We ran RPBE on r2SCAN geometries on Pt in solid solution in molybdenum monocarbide (P-6m2) (rich limits from the elemental reference phases or the onset of spontaneous vacancy formation, neglecting secondary compound phases) (remark: the same calculation in r2SCAN missed its lab check; this route is in doubt) and found that its equilibrium activation energy of diffusion by C vacancies, from its most stable site (Mo-rich) is 7.13 eV and its equilibrium activation energy of diffusion by C vacancies, from its most stable site (C-rich) is 8.23 eV.